[GGA-PBE] InCuTe2 [C2/m, monoclinic], (010) slab, t_film = 4.1 Å: surface energy per unit area = 0.1 J m-2
[GGA-PBEsol] MgSiP2 [Pna21, orthorhombic], (010) slab, t_film = 4.0 Å: surface energy per unit area = 0.7 J m-2
[SCAN] IrPtGe2 [Pmn21], (100) surface, 5.5 Å film: D(E) averaged from about 0.4 eV below to about 0.4 eV above E_F = 0.422 states/eV per atom
[GGA-PBE] Ta3SbO10 [Pm, monoclinic], oxygen-site nitrogen (site 1 of 10), dopant: N, 10%: total spin moment m_s of the cell = 1 Bohr magnetons